Calculated properties

1. gallium zinc oxide (amorphous, 1 Ga per 2 Zn), O atom (neighbours Ga at 1.85 Å (which has 5 O), Zn at 1.89 Å (4 O), Ga at 1.90 Å (5 O); 3.61 Å from the defect) at interstitial H (charge -1; as H on metal; nearest metals Zn at 1.7 Å, Ga at 1.7 Å, Zn at 2.7 Å, Zn at 3.0 Å and Zn at 3.1 Å): LAK on r2SCAN geometries (remark: such values missed their lab check; a learned potential made the glass; usually not the lowest form at this charge) quadrupole coupling C_Q of ¹⁷O 3.54 MHz, field-gradient asymmetry η 0.75
2. a-In–Ga–Zn–O with cation ratio In:Ga:Zn = 5:1:6, O atom (bonded to 4 Zn; 3.87 Å from the defect) at interstitial H (charge -1; as H on metal; nearest metals Zn at 1.6 Å, Zn at 1.7 Å, In at 3.1 Å, In at 3.4 Å and Zn at 3.4 Å): DFT (r2SCAN) (remark: such values missed their lab check; a learned potential made the glass; usually not the lowest form at this charge; includes a lasting rearrangement of the glass) quadrupole coupling C_Q of ¹⁷O 1.51 MHz, field-gradient asymmetry η 0.25
3. indium gallium oxide (amorphous, 2 In per 1 Ga), O atom (bonded to 2 In and 1 Ga at 1.88 to 2.12 Å), non-defective cell, melt-quench realization 4: HSE06 on r2SCAN geometries (remark: such values missed their lab check; a learned potential made the glass) quadrupole coupling C_Q of ¹⁷O 3.81 MHz
4. amorphous Ga-Zn oxide (Ga:Zn = 2:1), O atom (neighbours Ga at 1.77 Å (which has 4 O), Ga at 1.85 Å (3 O), Zn at 2.20 Å (5 O); 3.14 Å from the defect) at an O vacancy (charge 0; the missing O was bonded to 2 Ga and 2 Zn; nearest metals Ga at 1.6 Å, Ga at 1.8 Å, Zn at 2.5 Å, Zn at 2.6 Å and Zn at 2.8 Å): DFT (r2SCAN) (remark: such values missed their lab check; a learned potential made the glass) quadrupole coupling C_Q of ¹⁷O -5.72 MHz, field-gradient asymmetry η 0.42